First-principles data

LC-ωPBE-D3(BJ)/SMD//B3LYP-D4 run on the aqueous cleavage of the Si-O bond of SiF3-OSi(OH)3 (a cluster model of SiO2) by OH⁻ with N(CH3)4⁺, 3 further explicit waters, etchant at 1 mol/L, its parts already together, associative path (remark: this method missed its lab check; the change with temperature is unreliable) finished: common logarithm of the transition-state theory (TST) rate per bond per second with 1 molar pre-associated etchant at 80 °C = 3.0
r2SCAN-D4/SMD//B3LYP-D4 run on aqueous Hf(OH)2F-OHf(OH)3 + HCl reaction (Hf–O cleavage, HfO2 cluster model), 3 additional explicit water molecules, 1 M preassociated etchant, incoming ligand binds to the metal first (remark: this method missed its lab check; the change with temperature is unreliable; the metal has fewer neighbors than in many solids, so may react far more easily than its film; the metal may hold too few waters; ωB97M-V's barriers on metals are below measured ones; forms with a further bridge, which can be much lower, were left out) finished: common logarithm of the transition-state theory (TST) rate per bond per second with 1 molar pre-associated etchant at 80 °C = 5.3
ωB97M-V/C-PCM//B3LYP-D4 run on the aqueous cleavage of the Si-O bond of SiH3-OH by F⁻, 3 further explicit waters, etchant at 1 mol/L, associative path (remark: this method missed its lab check; the change with temperature is unreliable; rough, as its top isn't a saddle) finished: per-bond log10 TST rate (rate in s⁻¹) for 1 M etchant at T = 80 °C = -0.9
r2SCAN-D4/SMD//B3LYP-D4 run on aqueous Si(OSiH3)2Cl-OSiH3 + H3PO4 reaction (Si–O cleavage, SiO2 cluster model), 3 additional explicit water molecules, 1 M etchant, associative mechanism (remark: this method missed its lab check; the change with temperature is unreliable) finished: per-bond log10 TST rate (rate in s⁻¹) for 1 M etchant at T = 80 °C = 0.7, per-bond log10 TST rate (rate in s⁻¹) for 1 M etchant at T = 160 °C = 0.6
r2SCAN-D4/SMD//B3LYP-D4 run on the aqueous cleavage of the B-O bond of B(OH)F-OSi(OH)3 (a cluster model of borosilicate glass) by acid hydrolysis with H3O⁺, 3 further explicit waters, etchant at 1 mol/L, associative path (remark: this method missed its lab check; the change with temperature is unreliable; probably too high, as the hydronium must stay beside the bond) finished: per-bond log10 TST rate (rate in s⁻¹) for 1 M etchant at T = 80 °C = 3.2, per-bond log10 TST rate (rate in s⁻¹) for 1 M etchant at T = 160 °C = 2.9
PBE0-D3(BJ)/SMD//B3LYP-D4 run on the aqueous cleavage of the Si-F bond of SiF3-F by HO2⁻ (keeping its O-O bond), 3 further explicit waters, etchant at 1 mol/L, associative path (remark: this method missed its lab check; the change with temperature is unreliable) finished: per-bond log10 TST rate (rate in s⁻¹) for 1 M etchant at T = 80 °C = 2.6
r2SCAN-D4/SMD//B3LYP-D4 run on aqueous Si-N acid hydrolysis of Si(OH)3-NH2 (SiN cluster model) with H3O⁺, 1 further explicit water, etchant at 1 mol/L, associative path (remark: this method missed its lab check; the change with temperature is unreliable; with so few waters the separated reactants lie too high, so the etchant seems too reactive; ωB97M-V's Si-N barriers are far below those from measured etch rates) finished: per-bond log10 TST rate (rate in s⁻¹) for 1 M etchant at T = 80 °C = 7.6, per-bond log10 TST rate (rate in s⁻¹) for 1 M etchant at T = 160 °C = 8.7
ωB97M-V/C-PCM//B3LYP-D4 run on neutral hydrolysis of the B-F bond of [B(OH)3-F]⁻ in water, 3 further explicit waters, in pure water, dissociative path (remark: this method missed its lab check; the change with temperature is unreliable) finished: log10 of the per-bond transition state theory rate in s⁻¹ at 80 °C in pure H2O = 6.8, log10 of the per-bond transition state theory rate in s⁻¹ at 160 °C in pure H2O = 6.4
r2SCAN-D4/SMD//B3LYP-D4 run on F⁻-induced Si–N bond scission in Si(NHSiH3)2(NH2)-NHSiH3 (a cluster representing silicon nitride) in water, 3 additional explicit water molecules, 1 M etchant, associative mechanism (remark: this method missed its lab check; the change with temperature is unreliable; ωB97M-V's Si-N barriers are far below those from measured etch rates) finished: per-bond log10 TST rate (rate in s⁻¹) for 1 M etchant at T = 80 °C = 0.7
r2SCAN-D4/SMD//B3LYP-D4 run on Si-Si bond cleavage in SiHF2-SiH3 (a cluster model of silicon) by F⁻ in aqueous solution, 3 additional explicit water molecules, 1 M etchant, associative mechanism (remark: this method missed its lab check; the change with temperature is unreliable) finished: per-bond log10 TST rate (rate in s⁻¹) for 1 M etchant at T = 80 °C = 3.6
PBE0-D3(BJ)/SMD//B3LYP-D4 run on the aqueous cleavage of the Si-H bond of SiH(SiH3)2-H (a cluster model of silicon) by two HF, 3 further explicit waters, etchant at 1 mol/L, its parts already together, associative path (remark: this method missed its lab check; the change with temperature is unreliable) finished: common logarithm of the transition-state theory (TST) rate per bond per second with 1 molar pre-associated etchant at 80 °C = -2.1
DLPNO-CCSD(T)/CBS//B3LYP-D4 plus ωB97M-V/SMD solvation run on combined attack of HF and H3O⁺ on a SiF3-OSiH3 cluster representing SiO2 with Si–O bond rupture in aqueous medium, 3 additional explicit water molecules, 1 M preassociated etchant, associative pathway (remark: this method missed its lab check; the change with temperature is unreliable) finished: common logarithm of the transition-state theory (TST) rate per bond per second with 1 molar pre-associated etchant at 80 °C = 4.5
PBE0-D3(BJ)/SMD//B3LYP-D4 run on the aqueous oxidation of the Si-H bond of Si(GeH3)F2-H (a cluster model of SiGe) by HO2⁻, 3 further explicit waters, etchant at 1 mol/L, multistep oxidation (remark: this method missed its lab check; the change with temperature is unreliable) finished: per-bond log10 TST rate (rate in s⁻¹) for 1 M etchant at T = 80 °C = 4.9
LC-ωPBE-D3(BJ)/SMD//B3LYP-D4 run on aqueous cleavage of the Zn-O bond of Zn(OH)(H2O)2-OZn(OH)(H2O)2 (a cluster model of an oxide of In, Ga, Zn or Sn, such as IGZO or ITO) by acid hydrolysis with H3O⁺, explicit solvation by 3 extra waters, 1 molar etchant, hydrolytic mechanism (remark: this method missed its lab check; the change with temperature is unreliable; a structure keeps a stray imaginary mode; the metal has fewer neighbors than in many solids, so may react far more easily than its film; the metal may hold too few waters; ωB97M-V's barriers on metals are below measured ones; forms with a further bridge, which can be much lower, were left out) finished: per-bond log10 TST rate (rate in s⁻¹) for 1 M etchant at T = 80 °C = 8.5, per-bond log10 TST rate (rate in s⁻¹) for 1 M etchant at T = 160 °C = 9.3
PBE0-D3(BJ)/SMD//B3LYP-D4 run on aqueous cleavage of the Si-N bond of Si(OH)3-N(SiH3)2 (a cluster model of silicon nitride) by HO2⁻ (keeping its O-O bond), 3 additional explicit water molecules, 1 M etchant, associative mechanism (remark: this method missed its lab check; the change with temperature is unreliable; ωB97M-V's Si-N barriers are far below those from measured etch rates) finished: per-bond log10 TST rate (rate in s⁻¹) for 1 M etchant at T = 80 °C = 1.3
PBE0-D3(BJ)/SMD//B3LYP-D4 run on hydrolytic Si–N bond scission by H3O⁺ in aqueous acid for silicon oxynitride modeled as the Si(OSiH3)3-NHSiH3 cluster, 3 additional explicit water molecules, 1 M etchant, associative mechanism (remark: this method missed its lab check; the change with temperature is unreliable; ωB97M-V's Si-N barriers are far below those from measured etch rates) finished: per-bond log10 TST rate (rate in s⁻¹) for 1 M etchant at T = 80 °C = 2.4, per-bond log10 TST rate (rate in s⁻¹) for 1 M etchant at T = 160 °C = 2.5
LC-ωPBE-D3(BJ)/SMD//B3LYP-D4 run on the aqueous cleavage of the Si-N bond of Si(NHSiH3)(NH2)2-NH2 (a cluster model of silicon nitride) by HF with H3O⁺, 3 further explicit waters, etchant at 1 mol/L, its parts already together, associative path (remark: this method missed its lab check; the change with temperature is unreliable; ωB97M-V's Si-N barriers are far below those from measured etch rates) finished: common logarithm of the transition-state theory (TST) rate per bond per second with 1 molar pre-associated etchant at 80 °C = 7.4
r2SCAN-D4/SMD//B3LYP-D4 run on Si–H bond-breaking reaction of Si(OSiH3)2(SiH3)–H, a cluster model for native SiO_x on Si, with OH⁻(aq), 3 additional explicit water molecules, 1 M etchant, associative mechanism (remark: this method missed its lab check; the change with temperature is unreliable) finished: per-bond log10 TST rate (rate in s⁻¹) for 1 M etchant at T = 80 °C = 6.3
PBE0-D3(BJ)/SMD//B3LYP-D4 run on the aqueous cleavage of the W-O bond of WO2(OH)-OWO2OH (a cluster model of WO3) by H2O2 (keeping its O-O bond), 3 further explicit waters, etchant at 1 mol/L, a path on which the metal first binds the new group (remark: this method missed its lab check; the change with temperature is unreliable; a lower path may exist; the metal has fewer neighbors than in many solids, so may react far more easily than its film; the metal may hold too few waters; ωB97M-V's barriers on metals are below measured ones; forms with a further bridge, which can be much lower, were left out) finished: per-bond log10 TST rate (rate in s⁻¹) for 1 M etchant at T = 80 °C = 5.0
ωB97M-V/C-PCM//B3LYP-D4 run on aq. HO2⁻ oxidation of SiH2(OH)-SiH(SiH3)2 (Si-Si bond, Si cluster model), 3 extra explicit H2O, [etchant] = 1 M, multistep oxidation pathway (remark: this method missed its lab check; the change with temperature is unreliable) finished: per-bond log10 TST rate (rate in s⁻¹) for 1 M etchant at T = 80 °C = 8.7
ωB97M-V/C-PCM//B3LYP-D4 run on aqueous reaction of water with the HfO2 model cluster Hf(OH)3-OHf(OH)3 that breaks the Hf–O bond, hydrolytic cleavage in neat water with 3 additional explicit waters (remark: this method missed its lab check; the change with temperature is unreliable; the metal has fewer neighbors than in many solids, so may react far more easily than its film; the metal may hold too few waters; ωB97M-V's barriers on metals are below measured ones; forms with a further bridge, which can be much lower, were left out) finished: log10 of the per-bond transition state theory rate in s⁻¹ at 80 °C in pure H2O = 2.7, log10 of the per-bond transition state theory rate in s⁻¹ at 160 °C in pure H2O = 4.4
PBE0-D3(BJ)/SMD//B3LYP-D4 run on aqueous Ti(OH)3-OTi(OH)3 + HBr reaction (Ti–O cleavage, TiO2 cluster model), 3 additional explicit water molecules, 1 M preassociated etchant, incoming ligand binds to the metal first (remark: this method missed its lab check; the change with temperature is unreliable; the metal has fewer neighbors than in many solids, so may react far more easily than its film; the metal may hold too few waters; ωB97M-V's barriers on metals are below measured ones; forms with a further bridge, which can be much lower, were left out) finished: common logarithm of the transition-state theory (TST) rate per bond per second with 1 molar pre-associated etchant at 80 °C = 4.3
PBE0-D3(BJ)/SMD//B3LYP-D4 run on rupture of the Ge–H bond of the Ge model cluster GeH(GeH3)2–H by NH3(aq), 3 additional explicit water molecules, 1 M etchant, direct pathway without adduct formation (remark: this method missed its lab check; the change with temperature is unreliable; ωB97M-V's barriers for Ge and SiGe are far above those from measured etch rates) finished: per-bond log10 TST rate (rate in s⁻¹) for 1 M etchant at T = 80 °C = -14.2
r2SCAN-D4/SMD//B3LYP-D4 run on the aqueous cleavage of the Si-O bond of Si(OH)2-O in the ring Si(OH)2O(SiH2O)2 (a cluster model of strained SiO2) by water, 3 further explicit waters, in pure water, associative path (remark: this method missed its lab check; the change with temperature is unreliable) finished: log10 of the per-bond transition state theory rate in s⁻¹ at 80 °C in pure H2O = 1.2, log10 of the per-bond transition state theory rate in s⁻¹ at 160 °C in pure H2O = 1.7